Calculated properties

Within GGA-PBE, trigonal La3AlGa2O9 in #164 (remark: doubtful: the cell and its end members may not have kept one structure) is found to have an excess enthalpy over a mechanical mixture of Pm-3m LaAlO3 and Pm-3m LaGaO3 of -0.389 meV atom⁻¹.